formula, space group, case, method, remark, result
tetragonal MoSi2 (moly disilicide), "I4/mmm, no. 139", "interstitial H diffusion, at the highest-energy saddle point for 3D diffusion, H coordinated by 2 Si", r2SCAN, -, q_Bader(H) -0.74 e; H Bader volume 4.4 Å3
In-Zn-O in the amorphous phase (In:Zn at. ratio 1:2), -, "O atom (bonded to 1 In and 3 Zn; 3.94 Å from the defect) at interstitial H (charge -1; as H on metal; nearest metals In at 1.8 Å, Zn at 1.9 Å, Zn at 2.1 Å, In at 2.9 Å and In at 2.9 Å)", r2SCAN, "not checked against measurements; a learned potential made the glass; usually not the lowest form at this charge; without the cell's charged background, about 0.2 eV higher per unit of positive charge; with the core hole its sign may differ", "initial-state O 1s core-level shift (CLS) from the mean O binding energy in the defect-free film -0.28 eV; O 1s binding energy shift in the initial-state approximation, relative to the same atom without the defect 0.04 eV"
N vacancy near the heterointerface of Al0.5Ga0.5N grown pseudomorphically on GaN(0001), -, "3.5 Å inside Al0.5Ga0.5N, measured from interface 1 with the Ga-polar (0001) face of GaN, bonded to 2 Al and 2 Ga", HSE06, one site in one model; one charge is only metastable; this method missed its lab check, (0/-1) charge transition level above the VBM of Al0.5Ga0.5N 3.87 eV; conduction band minimum of Al0.5Ga0.5N minus the (0/-1) charge transition level 0.28 eV
Sn solute at the (10-13)[1-210] symmetrical tilt grain boundary in hcp Ru, -, one impurity atom per 0.67 nm², RPBE, the same calculation in r2SCAN missed its lab check, segregation energy at the preferred site with respect to the substitutional position in bulk Ru (negative = exothermic) -0.78 eV
tetragonal TaAl3 (tantalum trialuminide), "I4/mmm, no. 139", "D0₂₂, ideal shear in the (110)[1-10] system, relaxed (other stresses zero)", r2SCAN, past the first instability in r2SCAN, shear stress (true) at 17.5% applied shear strain 11.4 GPa; shear stress (true) at 18.8% applied shear strain 11.6 GPa; shear stress (true) at 21% applied shear strain 11.3 GPa; shear stress (true) at 24.5% applied shear strain 9.22 GPa
amorphous Ga-Zn oxide (Ga:Zn = 1:1), -, "O atom (bonded to 2 Ga and 2 Zn; to 2 Ga and 1 Zn without the defect; 2.68 Å from the defect) at an O vacancy holding two H (charge +2; as one H on metal and a hydroxyl; the missing O was bonded to 2 Ga and 1 Zn; nearest metals Zn at 1.7 Å, Ga at 1.8 Å, Ga at 3.0 Å, Ga at 3.1 Å and Ga at 3.6 Å)", r2SCAN, "not checked against measurements; a learned potential made the glass; includes a lasting rearrangement of the glass; without the cell's charged background, about 0.2 eV higher per unit of positive charge; with the core hole its sign may differ", "initial-state O 1s core-level shift (CLS) from the mean O binding energy in the defect-free film 0.89 eV; O 1s binding energy shift in the initial-state approximation, relative to the same atom without the defect 1.15 eV"
monoclinic zirconium(IV) oxide, -, "Al–F defect pair (Al_Zr–F_O), charge +1, spin 1/2, on the O site with 3 Zr at a mean 2.09 Å, about C1 symmetry, nucleus: O with 1 Al at 1.98 Å and 3 Zr at 2.15 to 2.34 Å, 2.68 Å from the atom with the most spin", PBEsol on HSE06 geometries, "a lower, rearranged state exists", "¹⁷O Fermi contact term -2.04 MHz; axial component of the ¹⁷O hyperfine tensor, (A∥ − A_iso)/2 -5.92 MHz; ¹⁷O C_Q 0.96 MHz; ∫(ρ↑ − ρ↓) dV over the atom's Voronoi cell 0.035 electrons"
(111)-oriented CdF2 surface, -, "reaction Cd* + 2 F* + Ga(NMe2)3(g) → Cd vacancy + CdF(NMe2)(g) + GaF(NMe2)2(g) at a top Cd atom (originally bonded to 7 F), in-plane supercell area: 1.50 nm2", HSE06-D3(BJ)//r2SCAN+rVV10, r2SCAN+rVV10 missed its lab check on which materials etch, overall energy of reaction per atom etched 4.08 eV
non-crystalline Al2SiO5, -, "reaction Si-O + H2 → Si-H + H-O of one molecule with one Si-O bond, at the bond site of the lowest-energy saddle point identified", r2SCAN+rVV10, "barely checked against measurements; a learned potential made the glass; probably about 0.2 eV too low, to judge by coupled cluster on molecules; the search is unsure in glasses with a metal; the attacked bond doesn't fully break", E_act with respect to the molecule's most favorable state next to the bond 1.34 eV
non-crystalline TiSi2O6, -, "one N2 molecule, lowest-energy interstitial site of one cell, centre 2.55 Å from the nearest pristine host atom, shortest contact with the host N···Ti 2.40 Å", rev-vdW-DF2 on r2SCAN+rVV10 geometries, not checked against measurements; a learned potential made the glass, E(host + dissolved gas) − E(host) − E(free gas) -0.09 eV
tetragonal TiAl3 (titanium trialuminide), "I4/mmm, no. 139", "Ru diffusing by the vacancy mechanism, from substitutional Ru on the Al sublattice plus an Al vacancy, the most stable pair having Ru on an Ti site", r2SCAN, -, "Q_Bader(Ru), lowest-energy state -2.68 e; Ru magnetic moment in the lowest-energy configuration 0 μB; defect relaxation volume in the ground state -7.6 Å3; shortest Ru-Al distance in the lowest-energy state 2.54 Å; shortest Ru-Ti distance in the lowest-energy state 2.71 Å"
a bilayer of SnSSe (S-Sn-Se from the bottom) in AbC AbC stacking, -, "sites lettered from the bottom, anions in capitals", rev-vdW-DF2 with spin-orbit coupling, not checked against measurements, valence band edge E_v at the zone centre relative to the vacuum above the top surface -5.861 eV; contribution of layer 1 from the bottom to the valence band maximum 98 %; contribution of layer 2 from the bottom to the valence band maximum 2 %; CBM at M vs. vacuum (top surface) -5.307 eV; proportion of the conduction-band-edge state localised in layer 1 from the bottom 23 %; proportion of the conduction-band-edge state localised in layer 2 from the bottom 77 %
"rearranged form of fluorinated wurtzite ZnO(10-10), with F, after adsorbing 4.5 HF per nm²", -, "removal of one surface atom as H2O(g), 1.34 nm² cell", HSE06//r2SCAN+rVV10, "not checked against measurements; a rebuilt layer, which a real surface needn't reach; an upper bound", "lowest-energy removal cost among the sites examined, any ligands taken off the surface 1.60 eV"
"SiN:H (Si-rich, amorphous, H content 13 at.%, model Si52N56H16)", -, "reaction Si-H + NH3 → Si-NH2 + H2 of one molecule with one Si-H bond, 1.49 Å bond taken as typical, attacked Si (1 H, 2 N, 1 Si), leaving H (1 Si)", r2SCAN+rVV10, "barely checked against measurements; the glass is a bond-switching model; probably about 0.2 eV too low, to judge by coupled cluster on molecules; a higher saddle may lie on the way", saddle-point energy (isolated molecule + pristine glass taken as zero) 1.44 eV; E_act with respect to the molecule's most favorable state next to the bond 0.49 eV
"OH/H-terminated AlN(10-10) (one OH on each surface Al, one H on each surface N)", -, "band of the symmetric N-C stretch of CH3 bonded to N (mixed with the rock of CH3 bonded to N; 3 modes per cell) at the reacting site after the step O-H* + Hf(NMe2)4 → O-Hf(NMe2)3* + HNMe2, slab model with a cell area of 0.9 nm²", rev-vdW-DF2, the product may have lower forms, mean length of the bonds involved in the stretch 1.452 Å
SiO2 film on the Si(001) substrate, -, O atom (bonded to 2 Si at 1.63 Å with an angle of 128°; 1.5 Å from the defect's centre; 1.8 Å into the amorphous SiO2 from the interface) at a regular Si-Si bond with added 2 F (charge 0; 1.1 Å into the amorphous SiO2 from the interface) in a stack, PBEsol ΔSCF on HSE06 geometries, atoms' shifts narrowly missed their lab check; one small model of the interface; atoms move off their sites, ΔE_B(O 1s) relative to the same atom in the defect-free system 0.16 eV; initial-state contribution to the O 1s core-level shift relative to the same atom without the defect -0.15 eV; final-state term of ΔE_B(O 1s) relative to the same atom in the defect-free model 0.31 eV